We ran HSE06+D3 on triclinic Se<sub>5</sub>S<sub>3</sub> [P1] (at 4 GPa) and found that its V/N is 23.4 A^3/atom.

We ran SOGGA on orthorhombic CaNb<sub>2</sub>O<sub>5</sub> [Pmmn] and found that its computed band gap is 0.00 eV.